1. UGeS [P4/nmm, #129]: PBEsol B0 112 GPa
2. MnCrTa2 [Fm-3m, #225]: PBEsol B0 248 GPa
3. IrCu5 [P4/mmm, #123]: MACE-MPA-0 (machine-learned potential) B0 152 GPa
4. V6GaRh [Pm-3]: MACE-MPA-0 (machine-learned potential) B0 160 GPa
5. InTi2ScN [P4/mmm, #123]: r²SCAN B0 143 GPa
6. SnBa5 [P4/mmm, #123], fixed Ba5Ga cell: r²SCAN B0 12 GPa
7. Hf2AlC [P63/mmc], on the lattice of Ta2AlC: PBEsol B0 242 GPa
8. ZnMg2Li9O3 [P-3m1, #164]: MACE-MPA-0 (machine-learned potential) B0 43 GPa
9. Ni2TiZrGe4 [P4mm, #99]: SevenNet-l3i5 (machine-learned potential) B0 126 GPa
10. ZrHfS2Se2 [P2/m, #10]: LDA B0 45 GPa
11. TiV4Mo [Cmmm]: r²SCAN B0 185 GPa
12. Ni3Pt4Mn [I4/mmm, #139]: PET-OMat-S (machine-learned potential) B0 149 GPa
13. TiS (titanium(II) sulfide) [P63/mmc, #194]: PBEsol B0 155 GPa
14. Pt9Co2Mn [P4/mmm, #123]: PBEsol B0 259 GPa
15. Ca2Se3 [P-1, #2]: PET-OMAD-S (machine-learned potential) B0 45 GPa
16. BiLiCs2Cl6 [Fm-3m, #225]: PBEsol B0 23 GPa